DFT results

Ba3SSe2 in Immm by TASK (remark: doubtful) => CBM effective mass 0.44 m₀
SnGeSi2O8 in C2/m by DFT-r2SCAN => formation energy from the elements -2.27 eV atom⁻¹
Y2SeSTe in Imm2 by SevenNet-l3i5 (machine-learned potential) => V/N 31.6 Å³ per atom
Li3As in Pm-3n, lattice fixed to that of Li3P by DFT-PBEsol (remark: doubtful) => mean high-frequency relative permittivity 9.643, n_∞ (orientational average) 3.105 [measured: unstrained Li3As (P63/mmc): refractive index = 2.28 (at 589 nm, only one index listed)]
W3Rh in Pm-3m by DFT-r2SCAN => V/N 15.4 Å³ per atom
RbLiGa2S4 in I-4 by TASK => computed E_gap 3.93 eV
SrAuSi in Pmma by DFT-PBEsol => formation energy from the elements -0.61 eV atom⁻¹
MgHg2SSe2 in P3m1 by DFT-HSE06 => electronic DOS in a window of about ±0.2 eV centered on the Fermi energy 0.200 states/eV per atom